Computed values

Compound; Case; Theory; Remark; Most stable charge state for EF at the bixbyite In2O3 VBM [e]; Stable charge state with the Fermi level at the conduction band minimum of bixbyite In2O3 [e]
oxygen interstitial (O_i) in the vicinity of the bixbyite In2O3(001)–amorphous Al2O3 interface; 0.0 Å into the amorphous Al2O3 from interface 2, bonded to 2 Al + 1 O at charge +2, bonded to 4 In at charge -2; hybrid DFT (HSE06); "one site in one model; shallow levels aren't counted"; 2; 0.00